Calculated properties

[rev-vdW-DF2] H2 adsorbed on Al-terminated RuAl(100) precovered with 20.5 H per nm², 1.07 nm² cell: net adsorbate charge (Bader partitioning of the electron density) = -0.01 e, Δφ on adsorption = -0.22 eV, highest harmonic vibrational frequency of the adsorbate = 3932 cm^-1
[r2SCAN+rVV10] acetic acid adsorbed on AlN(0001), with OH on three in four of the top Al atoms and H2O on the rest, not dissociated, surface concentration 1.00E14 cm-2 (remark: the slab has an unscreened polarization field; the surface is metastable, as it has a lower form; at best metastable, as a reacted form is lower in r2SCAN+rVV10): Bader net charge on the adsorbed molecule or its fragments = -0.03 e, ΔE_vac on adsorption = -0.42 eV
[r2SCAN+rVV10] acetic acid adsorbed on fluorinated α-Al2O3(0001), with 5.1 terminal F and 5.1 bridging F per nm², not dissociated, surface concentration 0.73E14 cm-2 (remark: a bond of the surface opens): Bader net charge on the adsorbed molecule or its fragments = 0.02 e, ΔE_vac on adsorption = -1.34 eV
[r2SCAN+rVV10] adsorbed Si2Cl6 on fluorinated bixbyite-phase In2O3(111) with a bridging F density of 3.4 nm⁻², not dissociated, surface concentration 0.56E14 cm-2 (remark: at best metastable, as a reacted form is lower in r2SCAN+rVV10; a bond of the surface opens): Bader net charge on the adsorbed molecule or its fragments = 0.14 e, ΔE_vac on adsorption = 0.34 eV
[rev-vdW-DF2] atomic Cl on Co/Si-terminated CoSi(100) precovered with 1.9 cyclopentadienyl (Cp) groups per nm², surface cell area 1.56 nm²: net adsorbate charge (Bader partitioning of the electron density) = -0.57 e, Δφ on adsorption = 0.30 eV, highest harmonic vibrational frequency of the adsorbate = 253 cm^-1
[rev-vdW-DF2] MoBr4* on NH-precovered Mo(110), 10.7 NH nm⁻², surface cell area 1.12 nm² (remark: an adsorbed state may be short-lived): net adsorbate charge (Bader partitioning of the electron density) = -0.93 e, Δφ on adsorption = 2.09 eV, highest harmonic vibrational frequency of the adsorbate = 211 cm^-1
[rev-vdW-DF2] TaCl5 on Si-terminated TaSi2(10-12) with a preadsorbed CH3 density of 6.5 × 10¹⁴ cm⁻², surface cell area 1.53 nm² (remark: the surface itself rearranges): net adsorbate charge (Bader partitioning of the electron density) = -0.32 e, Δφ on adsorption = 0.66 eV, highest harmonic vibrational frequency of the adsorbate = 401 cm^-1
[rev-vdW-DF2] Al(CH3CH(CH2)CH3) adsorbed on Al-terminated D023-ZrAl3(110): net adsorbate charge (Bader partitioning of the electron density) = -0.09 e, change in work function due to adsorption of one adsorbate per 1.47 nm² = -0.21 eV, highest harmonic vibrational frequency of the adsorbate = 3003 cm^-1
[r2SCAN+rVV10] HNMe2 adsorbed on GaAs(110), with one OH on each top Ga and one H on each top As, not dissociated, surface concentration 0.74E14 cm-2 (remark: the surface is metastable, as it has a lower form; at best metastable, as a reacted form is lower in r2SCAN+rVV10; a bond of the surface opens): Bader net charge on the adsorbed molecule or its fragments = 0.16 e, ΔE_vac on adsorption = -0.80 eV
[rev-vdW-DF2] TiF4/C54-TiSi2(111) (Si termination, N(CH3)2 precoverage 3.7 nm⁻²), surface cell area 1.36 nm²: net adsorbate charge (Bader partitioning of the electron density) = -0.24 e, Δφ on adsorption = 0.64 eV, highest harmonic vibrational frequency of the adsorbate = 735 cm^-1
[r2SCAN+rVV10] Si2H6/monolayer WSe2, freestanding, not dissociated, surface concentration 0.66E14 cm-2 (remark: some Bader basins are ill defined): Bader net charge on the adsorbed molecule or its fragments = -0.01 e
[rev-vdW-DF2] Al(CH3)3 adsorbed on Ru(10-15) precovered with 7.4 CH3 per nm², 1.35 nm² cell (remark: a bond is so stretched that an adsorbate may be little more than its pieces; the layer rearranges into a higher form than its reference, and a lower one may exist; an adsorbed state may be short-lived): net adsorbate charge (Bader partitioning of the electron density) = 0.54 e, Δφ on adsorption = -0.12 eV, highest harmonic vibrational frequency of the adsorbate = 3043 cm^-1
[rev-vdW-DF2] Ir(MeCp) adsorbed on Ir(100): net adsorbate charge (Bader partitioning of the electron density) = 0.30 e, change in work function due to adsorption of one adsorbate per 1.19 nm² = -1.24 eV, highest harmonic vibrational frequency of the adsorbate = 3157 cm^-1
[rev-vdW-DF2] ScCp3 adsorbed on Al/Sc-terminated Al3Sc(111) precovered with 6.9 H per nm², surface cell area 2.03 nm² (remark: the surface itself rearranges; the search may have missed a lower arrangement of the layer): net adsorbate charge (Bader partitioning of the electron density) = -0.15 e, Δφ on adsorption = -0.97 eV, highest harmonic vibrational frequency of the adsorbate = 3162 cm^-1
[rev-vdW-DF2] CH3NC(CH3)NCH adsorbed on Co/Si-terminated CoSi2(110): net adsorbate charge (Bader partitioning of the electron density) = -1.85 e, change in work function due to adsorption of one adsorbate per 1.21 nm² = -0.93 eV, highest harmonic vibrational frequency of the adsorbate = 3050 cm^-1
[rev-vdW-DF2] SiH3 on the Ni-terminated (100) surface of δ-Ni2Si (axes b < a < c) bearing 5.7 CO species per nm², surface cell area 1.05 nm² (remark: the layer rearranges into a higher form than its reference, and a lower one may exist): net adsorbate charge (Bader partitioning of the electron density) = 0.16 e, Δφ on adsorption = -0.12 eV, highest harmonic vibrational frequency of the adsorbate = 2150 cm^-1
[r2SCAN+rVV10] GaN(0001) with NH2 on three of every four top Ga atoms and NH3 on the fourth, with adsorbed H2, not dissociated, surface concentration 0.95E14 cm-2 (remark: the slab has an unscreened polarization field): Bader net charge on the adsorbed molecule or its fragments = -0.01 e, ΔE_vac on adsorption = 0.02 eV
[r2SCAN+rVV10] SiF4 adsorbed on bare Pd(111), coverage 0.95 per nm², intact: Bader net charge on the adsorbed molecule or its fragments = -0.05 e, ΔΦ = -0.15 eV
[r2SCAN+rVV10] SiMe4 adsorbed on 4H-SiC(0001), with one H on each top Si atom, coverage 1.02 per nm², intact: Bader net charge on the adsorbed molecule or its fragments = -0.01 e, ΔE_vac on adsorption = -0.02 eV
[r2SCAN+rVV10] HBr adsorption on the bare tetragonal-phase SrTiO3(001) slab, TiO2 termination, not dissociated, surface concentration 0.83E14 cm-2 (remark: the real surface's reconstruction is left out; at best metastable, as a reacted form is lower in r2SCAN+rVV10): Bader net charge on the adsorbed molecule or its fragments = 0.03 e, ΔE_vac on adsorption = -0.39 eV
[rev-vdW-DF2] CH3C(CH2)CH2 surface species on a Ni2Al3(10-11) slab with aluminum termination: net adsorbate charge (Bader partitioning of the electron density) = -1.92 e, change in work function due to adsorption of one adsorbate per 1.21 nm² = 0.28 eV, highest harmonic vibrational frequency of the adsorbate = 2964 cm^-1
[rev-vdW-DF2] SiH3CH3(ads) on Si-terminated t-WSi2(112) (Cl precoverage = 8.0 nm⁻²), surface cell area 1.24 nm² (remark: the surface itself rearranges; the layer rearranges into a lower form than its reference; may include a further rebuilding of the surface): net adsorbate charge (Bader partitioning of the electron density) = 0.00 e, Δφ on adsorption = 0.07 eV, highest harmonic vibrational frequency of the adsorbate = 3027 cm^-1
[rev-vdW-DF2] adsorbed TaBr5 on Al-terminated Al3Ta(110) carrying 17.2 pre-adsorbed H per nm², surface cell area 1.4 nm² (remark: the surface itself rearranges; the layer rearranges into a higher form than its reference, and a lower one may exist; it may split as it lands; the search may have missed a lower arrangement of the layer; may include a further rebuilding of the surface): net adsorbate charge (Bader partitioning of the electron density) = -0.60 e, Δφ on adsorption = 0.64 eV, highest harmonic vibrational frequency of the adsorbate = 233 cm^-1
[rev-vdW-DF2] SiCl2 adsorbed on Si-terminated Mo3Si(110) precovered with 14.8 N per nm², 1.35 nm² cell (remark: the surface itself rearranges; the layer has a lower arrangement that the search missed; may include a further rebuilding of the surface): net adsorbate charge (Bader partitioning of the electron density) = -0.08 e, Δφ on adsorption = -0.10 eV, highest harmonic vibrational frequency of the adsorbate = 523 cm^-1